Computed values

formula & symmetry & case & theory & remark & E$_{surf}$ [J m-2] \\
\hline
(100) Ca$_3$Au$_3$In surface & Pnma, orthorhombic & - & r2SCAN & - & 0.83 \\
(110) YSc$_2$O$_4$ surface & Cmmm, orthorhombic & - & r²SCAN+rVV10 & - & 0.36 \\
(010) orthorhombic lithium thiogallate surface & - & differently terminated & r2SCAN & - & 0.54 \\
(103) CaZr$_2$Ir$_2$ surface & I4/mmm, tetragonal & - & r2SCAN & - & 1.48 \\
Hf3TaO & Pm-3m & (211) surface & r2SCAN & - & 2.22 \\
(112) LaZnGa$_3$ surface & I4mm, tetragonal & - & r2SCAN & - & 0.85 \\
(012) GaAlAsP surface & I2$_1$2$_1$2$_1$, orthorhombic & - & r2SCAN & - & 0.88 \\
(102) La$_2$Pd$_4$Zn$_5$ surface & Fmmm, orthorhombic & - & RPBE & - & 0.88 \\
Bi2GeTe4 & R3m & (11-20) surface & r²SCAN+rVV10 & - & 0.54 \\
(112) LaCuSb$_2$ surface & P4/nmm, tetragonal & - & r2SCAN & - & 0.80 \\
Lu3C2Sb & P63/mmc & (10-12) surface & r2SCAN & - & 1.35 \\
(130) Nb$_{21}$S$_8$ surface & I4/m, tetragonal & - & r²SCAN+rVV10 & - & 2.01 \\
(111) titanyl sulfate surface & C2/c, monoclinic & - & r2SCAN & perhaps lowered by a distortion & 0.65 \\
(10$\bar{1}$) Bi$_{11}$SnF$_{36}$ surface & C2, monoclinic & - & r2SCAN & perhaps lowered by a distortion & 0.57 \\
(10$\bar{1}$0) WRu$_7$ surface & P$\bar{6}$m2, hexagonal & - & r2SCAN & - & 2.99 \\
Sr15Co8SnNb8O48 & C2 & (20-1) surface, no spin & r²SCAN+U & - & 1.30 \\